Simulation summary

Ba2MnB2O6 (C2/m), ferromagnetically ordered | vdW-DF-cx | calculated band gap 1.91 eV
Pb4SbAsBr2 (I-4m2), biaxial ε∥ = +1.5%, (001) plane | HSE (remark: doubtful: the gap is so narrow that the bands may be crossed or inverted) | calculated band gap 0.08 eV
Ga2In2B2AsSb5 (Pmm2) | r²SCAN (remark: doubtful: the gap is so narrow that the bands may be crossed or inverted) | calculated band gap 0.03 eV
Fe3GeO4 (I-42m), at 3 GPa | HSE (remark: not the ground state) | calculated band gap 0.00 eV
CdMnSSe (Pmm2), (010)-layered antiferromagnetic order | GGA-PBEsol | calculated band gap 0.69 eV
In5Ga3As5Sb3 (R3m) | vdW-DF3-opt2 | calculated band gap 0.00 eV
Ba4Sn2As5 (P2/m) | HISS | calculated band gap 0.00 eV
Mo2Cr3Fe (R-3m) | PBEsol+DMFT | calculated band gap 0.00 eV
Pd4NiCuSn2 (Pmmm), [010]–[001] shear strain: +4.5% | HSE | calculated band gap 0.00 eV
cadmium selenide (R-3m) | HSE06+D3 | calculated band gap 1.34 eV; vs observed: CdSe (phase not stated): band gap 1.7 eV (n-type electrode)
V3Pd2Pt (P4/mmm), under uniaxial strain of +2.4% in the [110] direction, other dimensions fixed | HSE | calculated band gap 0.00 eV
Ag3AlS4 (I-42m) | BLYP | calculated band gap 0.00 eV
Ba2ZnMg (Imm2) | HSE12s+SOC | calculated band gap 0.00 eV
BAlAs2 (P3m1) | GW (G₀W₀@r²SCAN) | calculated band gap 0.87 eV
Zr3NbMg2C2 (P3m1) | HSE | calculated band gap 0.00 eV
MgPd5Sn (P4/mmm) | GGA-PBEsol | calculated band gap 0.00 eV